bct tin (I4/mmm), (110) biaxial strain, ε = -1.2% by r²SCAN -> strain normal to the (110) plane 1.439 %
LiMnVF6 (P42nm), -1.5% biaxial strain in the (110) plane by r²SCAN -> strain normal to the (110) plane 0.839 %